Calculated properties

ωB97X-D3(BJ) run on gaseous InF3(OMe2)⁺, doublet, in loosely held pieces, cation of: (dimethyl ether)trifluoroindium finished: shortest In-F distance = 1.890 Å, In-O distance = 4.376 Å